r2SCAN+rVV10 gives a loss peak (mostly the N-H stretch of hydrogen-bonded NH bonded to two Si) in the infrared difference spectrum (after less before, reacting groups only, field normal to the surface, 20 cm-1 line width) of the step N-H* + Hf(NMe2)4 → N-Hf(NMe2)3* + HNMe2 on amorphous Si₃N₄ slab bearing 4.3 NH₂ and 4.3 NH per square nanometer of surface (1.2 nm² cell) (remark: such values missed their lab check in r2SCAN+rVV10; one small patch, and a learned potential made the glass; the product may have lower forms) a harmonic wavenumber of 3440 cm-1.

DFT-PBEsol gives the band of the torsion of OH bonded to Si (one mode per cell) at the reacting site before the step O-Ru(C5H5)(CO)2* + H2O → O-Ru(OH)(CO)2* + CpH (earlier: RuCpEt(CO)2 binds at O-H and loses Et as C2H6) on α-cristobalite SiO2(101) with 4.9 single silanols per nm² (1.6 nm² cell) (remark: such values missed their lab check in r2SCAN+rVV10; less sure, as it couples to atoms that were held) a harmonic wavenumber of 611 cm-1.

r2SCAN+rVV10 predicts that the band of the rock of CH3 bonded to C (mixed with the N-C stretch of CH2 bonded to C and N; C-C stretch of CH3 bonded to C; the 2nd highest in wavenumber of 3 such; one mode per cell) at the reacting site after the step Hf(NEtMe)4 → Hf(NEtMe)3* + NEtMe* on adsorbate-free Ge(100) with tilted dimers in a p(2×2) arrangement (1.3 nm² cell) (remark: the product may have lower forms) has a harmonic wavenumber of 890 cm-1 and a harmonic vibrational frequency upon H-to-D isotopic substitution of 722 cm-1.

rev-vdW-DF2 predicts that the band of the bend of OH bonded to Al (the higher in wavenumber of 2 such; one mode per cell) at the reacting site after the step O-H* + HfCl4 → O-HfCl3* + HCl on hydroxylated α-Al2O3(1-102), with 4.1 terminal OH and 4.1 bridging OH per nm² (1.2 nm² cell) (remark: such values missed their lab check in r2SCAN+rVV10; the product may have lower forms; less sure, as it couples to atoms that were held) has a harmonic wavenumber of 772 cm-1.

rev-vdW-DF2 predicts that the band of the Mo-O stretch of O bonded to Ga and Mo (mixed with the Ga-O stretch of O bonded to Ga and Mo; bend of OH bonded to two Zn; one mode per cell) at the reacting site before the step O-H* + O-MoO2Cl* → (O)2MoO2* + HCl (earlier: MoO2Cl2 binds at O-H and loses Cl as HCl) on amorphous InGaZnO₄ with a surface OH density of 6.9 nm⁻² (1.2 nm² cell) (remark: such values missed their lab check in r2SCAN+rVV10; one small patch, and a learned potential made the glass) has a harmonic wavenumber of 809 cm-1.

r2SCAN+rVV10 predicts that the band of the bend of NH bonded to three Al (mixed with the Mo-O stretch of O bonded to Mo; the highest in wavenumber of 3 such; one mode per cell) at the reacting site after the step O-H* + MoO2Cl2 → O-MoO2Cl* + HCl on OH/H-terminated AlN(101̄0) (one OH on each surface Al, one H on each surface N) (0.9 nm² cell) (remark: the product may have lower forms) has a harmonic wavenumber of 992 cm-1.

DFT-PBEsol predicts that the band of the C-H stretch of CH bonded to two C and Co (5 modes per cell) at the reacting site after the step CoCp(CO)2 → Co(C5H5)(CO)* + CO* on bare Ru(0001) (1.0 nm² cell) (remark: such values missed their lab check in r2SCAN+rVV10; the product may have lower forms) has an intensity-weighted ⟨ν̃_harm⟩ of 3151 cm-1.

PBEsol at r2SCAN's lattice gives interstitial O next to interstitial O in zinc-blende SiGe (F-43m) (an ordered alloy, charge 0, Cs symmetry, local vibrational mode: the highest of 7, mainly a stretch of Si-O) a harmonic mode frequency ω (64-site supercell, Brillouin zone sampled at one point) of 924 cm-1.

DFT-PBEsol gives the band of the bend of OH bonded to two Hf (the lower in wavenumber of 2 such; one mode per cell) at the reacting site before the step O-H* + GaEt3 → O-GaEt2* + C2H6 on hydroxylated m-HfO₂(1̄11) with 2.3 terminal and 2.3 bridging OH groups per nm² (1.3 nm² cell) (remark: such values missed their lab check in r2SCAN+rVV10) a harmonic wavenumber of 1022 cm-1.

rev-vdW-DF2 gives the band of the rock of CH3 bonded to Si (the higher in wavenumber of 2 such; 3 modes per cell) at the reacting site after the step SiMe3(NMe2) → SiMe3* + NMe2* on bare copper (110) substrate (1.1 nm² cell) (remark: such values missed their lab check in r2SCAN+rVV10; the product may have lower forms) an intensity-weighted ⟨ν̃_harm⟩ of 805 cm-1.

PBEsol at r2SCAN's lattice gives substitutional nitrogen on the oxygen site neighboring an yttrium vacancy in cubic Y₂O₃ (charge +1, C1 symmetry, local vibrational mode: the 2nd highest of 3 found about its light atoms, an asymmetric O-N-O stretch) (remark: its lab check passed, but had no case like this; the defect has a further local mode, which wasn't calculated) a harmonic wavenumber of 876 cm-1.

r2SCAN+rVV10 predicts that the band of the bend of OH bonded to three Mg (mixed with the bend of OH bonded to Hf and three Mg; the 3rd highest in wavenumber of 4 such; 3 modes per cell) at the reacting site after the step O-H* + Hf(NMe2)4 → O-Hf(NMe2)3* + HNMe2 on hydroxylated MgO(111), with 13.1 bridging OH per nm² (0.9 nm² cell) (remark: such values missed their lab check in r2SCAN+rVV10; the product may have lower forms) has an intensity-weighted ⟨ν̃_harm⟩ of 775 cm-1 and a harmonic vibrational frequency upon H-to-D isotopic substitution of 580 cm-1.

r2SCAN+rVV10 predicts that the band of the symmetric C-H stretch of CH3 bonded to Pt (one mode per cell) at the reacting site after the step Pt(MeCp)Me3 → Pt(MeCp)Me2* + Me* on bare molybdenum (110) substrate (1.1 nm² cell) (remark: such values missed their lab check in r2SCAN+rVV10; other bonds also changed, which the equation doesn't show; the product may have lower forms) has a harmonic wavenumber of 2991 cm-1, a Morse-corrected vibrational frequency of 2860 cm-1 and a harmonic vibrational frequency upon H-to-D isotopic substitution of 2140 cm-1.

rev-vdW-DF2 predicts that the band of the B-H stretch of BH3 bonded to Si (the lower in wavenumber of 2 such; one mode per cell) at the reacting site after the step B2H6(g) → BH3* + BH3(g) (at two neighbouring top atoms (bare Si and bare Si)) on otherwise H-terminated Si(111) (1.2 nm² cell) (remark: the product may have lower forms) has a harmonic wavenumber of 2177 cm-1.

DFT-r2SCAN gives substitutional phosphorus on the nitrogen site neighboring the nitrogen self-interstitial in GaN (charge +1, C1 symmetry, local vibrational mode: the 2nd highest of 6 found about its light atoms) (remark: may lie within the host's longitudinal optical band) a harmonic wavenumber of 763 cm-1 and a harmonic LVM frequency (defect nitrogen as ¹⁵N instead of ¹⁴N) of 761 cm-1.

DFT-r2SCAN predicts that a carbon vacancy neighboring an interstitial hydrogen atom in 3C-SiC (3C polytype, charge 0, C2v symmetry, local vibrational mode: the highest of 2, an asymmetric Si-H-Si stretch) (remark: rough, as the stretch pulls hard on its neighbours) has a harmonic wavenumber of 1311 cm-1.

RPBE at r2SCAN's lattice gives Al on Zn's site next to a vacancy of Zn in wurtzite ZnO (P63mc) (charge -1, C1 symmetry, local vibrational mode: the 3rd highest of 7 found about its light atoms) (remark: its lab check passed, but had no case like this; the defect has a further local mode, which wasn't calculated) a harmonic wavenumber of 668 cm-1.

DFT-PBEsol predicts that the band of the symmetric Rh-O stretch of O bonded to three Rh (2 modes per cell) at the reacting site after the step O2 → O* + O* (O2 dissociates at its O-O bond) on bare Rh(111) (1.0 nm² cell) (remark: such values missed their lab check in r2SCAN+rVV10; the product may have lower forms) has an intensity-weighted ⟨ν̃_harm⟩ of 540 cm-1.

DFT-HSE06 gives substitutional chlorine on the sulfur site neighboring an interstitial hydrogen atom in tungstenite (WS₂) (P6₃/mmc) (2H polytype, at the measured lattice, charge -1, Cs symmetry, local vibrational mode: the highest of 5, mainly a stretch of W-H) a harmonic wavenumber of 1315 cm-1.